DFT results

Q: What does r2SCAN+rVV10 give for the reaction H2O(g) → OH* + H* (dissociative adsorption) at the two atoms of one dimer (bare As and bare As) on clean GaAs(001)-β2(2×4) (top dimer, 2.55 nm² surface cell)?
A: The d_O-As (new bond, final state) is 1.94 Å and the d_H-As (new bond, final state) is 1.51 Å.